First-principles data

At the LAK on r2SCAN geometries level, a Ga atom (bonded to 4 O; 2.40 Å from the defect) at interstitial H (charge +1; as a hydroxyl; nearest metals Ga at 2.4 Å, In at 2.6 Å, Zn at 2.7 Å, Zn at 2.7 Å and Ga at 2.9 Å) in melt-quenched amorphous InGaZnO₄ (quench rate 3 K/ps) (remark: such values missed their lab check; a learned potential made the glass; the sign means little, as η is near 1) shows a gallium-71 quadrupolar coupling C_Q of -18.1 MHz.